We ran r²SCAN on CFe2LuSi (Cmcm, No. 63) and found that its maximum magnetic moment on an individual atom is 1.73 μ_B, its volume magnetization μ0M is 0.00 T, its absolute DOS spin polarization at EF is 0.00 % and its energy of the lowest non-ferromagnetic order relative to the ferromagnetic state is -99 meV per magnetic atom.
When barium cuprate (BaCuO2) (P4_2/mmc, No. 131) is calculated with r²SCAN linear response, the Weiss temperature from linear-response exchange parameters is -362 K, the spin-wave speed c from linear-response exchange parameters is 192.9 km s⁻¹ and the mean-field T_N from linear-response exchange constants is 400 K.
When BiLiS2 (R-3m, No. 166) is calculated with HSE06 with spin-orbit coupling, the difference between the direct and fundamental band gaps (HSE06+SOC) is 0.00 eV and the HSE06 band gap reduction due to spin-orbit coupling is 0.76 eV.
We ran r²SCAN on In3W2O10 (I222) and found that its net magnetization is 0.0 Bohr magnetons per atom.
We ran r²SCAN+U on LiAlV2O4 (P2/m) and found that its net magnetization is 0.0 Bohr magnetons per atom.
We ran r²SCAN on KLiMn5Cu2As5 (P4/nmm) and found that its maximum magnetic moment on an individual atom is 4.12 μ_B, its volume magnetization μ0M is 0.00 T, its absolute DOS spin polarization at EF is 0.00 % and its energy of the lowest non-ferromagnetic order relative to the ferromagnetic state is -311 meV per magnetic atom.
When CoSc2VN4 (P21/c) is calculated with r²SCAN+rVV10, the net magnetization is 0.0 Bohr magnetons per atom.
We ran r²SCAN on CoBe3O (P-4m2) and found that its cell volume per atom is 8 Å³/atom.
When Sb2O3 (Pccn) is calculated with r²SCAN+U+rVV10, the formation enthalpy is -1.5 eV per atom. Experiment gives it a formation enthalpy of -165.4 kcal/mol (orthorhombic).
When potassamide (KNH2) (P2_1/m, No. 11) is calculated with SCAN, the net magnetization is 0.0 Bohr magnetons per atom.
We ran r²SCAN on Gd3In5O12 (P-3m1) (remark: with a gain too small to trust) and found that its turn angle per unit length of the magnetic spiral is 659 ° per nm, its real-space periodicity of the spiral magnetic order is 5 Å and its angular deviation δθ from collinearity for the nearest twisted spin pair in the magnetic spiral is 60 degrees.
We ran r²SCAN+rVV10 on rhombohedral indium(II) selenide (gap: G0W0, wavelength: 589, thickness: 500) and found that its theoretical Kane energy EP of the lowest direct interband transition is 3.09 eV.
When AlLaMnO4 (I4mm, No. 107) is calculated with r²SCAN+U, the cell volume per atom is 12 Å³/atom.
When Ni2Pt3 (P4/m, No. 83) is calculated with r²SCAN, under hydrostatic pressure, the hydrostatic bulk modulus is 238 GPa.
We ran r²SCAN on the Al19Mn7(10-11) surface (P-3m1, No. 164) and found that its surface energy γ is 1.5 J m-2.
When selenium monoxide (SeO) (C2, No. 5) is calculated with r²SCAN+rVV10, the theoretical band gap is 1.0 eV.